DFT results

Formula & Symmetry & Functional & Enthalpy of formation [eV atom⁻¹] \\
\hline
AgIn$_2$PSe$_2$ & I-4m2 & DFT (PBEsol) & -0.3 \\